DFT results

Calculations on a (100) slab of Ta2Au (Fmmm, #69) (slab thickness = 9.1 Å) with HSE yield a density of states within about 0.2 eV of the Fermi energy of 0.649 states/eV per atom.
With r²SCAN, we obtain for a (001) film of CsF2 (about 11 Å thick, with Br for the outermost F) (remark: doubtful: the average over energy may be far from the value at the Fermi level itself, and can even change the other way) a density of states within about 0.2 eV of the Fermi energy of 1.547 states/eV per atom.
With GGA-PBEsol, we obtain for Ti2PtAl3 (Cmmm) a density of states within about 0.2 eV of the Fermi energy of 0.686 states/eV per atom, a Hill shear modulus of 76.59 GPa, a polycrystalline Young's modulus (Hill) of 195.3 GPa, a Poisson's ratio (Voigt–Reuss–Hill average) of 0.275, a longitudinal wave speed c_L in a polycrystal of 6.031 km s⁻¹ and an aggregate shear-wave velocity V_S of 3.359 km s⁻¹.
With r2SCAN+rVV10, we obtain for a (001) slab of Ti2NiAs (P21/m, #11) (slab thickness = 13.1 Å) a density of states within about 0.2 eV of the Fermi energy of 0.978 states/eV per atom.
With vdW-DF3-opt2, we obtain for ZrZn2Sb (I-4m2, #119) a density of states within about 0.2 eV of the Fermi energy of 0.391 states/eV per atom and a Fermi velocity averaged over the Fermi surface of 4.966 10⁵ m/s.
Calculations on YAuCuSi2 (I-4m2, #119) with r²SCAN yield a density of states within about 0.2 eV of the Fermi energy of 0.200 states/eV per atom.
With PBEsol+D3(BJ), we obtain for a (001) slab of BaSnBi2 (around 9 Å in thickness, indices relative to the ordered structure's axes) a density of states within about 0.2 eV of the Fermi energy of 0.543 states/eV per atom.
Calculations on a (110) slab of Ni3Te2Se4 (C2/m, #12) (slab thickness = 10.8 Å) with r²SCAN yield a density of states within about 0.2 eV of the Fermi energy of 0.646 states/eV per atom.
Calculations on a (001) slab of Fe4Zn3 (approx. thickness: 10 Å, orientation: {100} (parent cubic basis), substitution: In for outermost Zn) with WC yield a density of states within about 0.2 eV of the Fermi energy of 0.762 states/eV per atom, a near-E_F spin polarization of -0.01 % and a maximum local spin moment of 2.160 Bohr magnetons.
Calculations on a (110) slab of Heusler MgNi2In (slab thickness = 8.6 Å) with DFT-LDA yield a density of states within about 0.2 eV of the Fermi energy of 0.488 states/eV per atom.
With HSE, we obtain for FeNbGe2 (P4/nmm, #129) a density of states within about 0.2 eV of the Fermi energy of 0.185 states/eV per atom, a near-E_F spin polarization of -8.62 % and a maximum local spin moment of 3.075 Bohr magnetons.
With v2-sregTM, we obtain for CrNi4 (I4/m, #87) a density of states within about 0.2 eV of the Fermi energy of 1.251 states/eV per atom.
With GGA-PBEsol, we obtain for the (11-20) surface of Zr6Ti12O (R-3m) (9.0 Å film) a density of states within about 0.2 eV of the Fermi energy of 1.264 states/eV per atom.
With r²SCAN, we obtain for a (110) slab of Sc4TiIr5 (P4/mmm, #123) (slab thickness = 8.7 Å) a density of states within about 0.2 eV of the Fermi energy of 0.656 states/eV per atom.
Calculations on a (001) slab of LaRuIn4 (ca. 15 Å thick, in the ordered crystal's own setting, outermost In sites occupied by Sn) with GGA-PBEsol yield a density of states within about 0.2 eV of the Fermi energy of 0.437 states/eV per atom.
With HSE, we obtain for a (0001) film of Sc6Sn2O (about 10 Å thick (on the ordered crystal's own axes)) a density of states within about 0.2 eV of the Fermi energy of 0.744 states/eV per atom.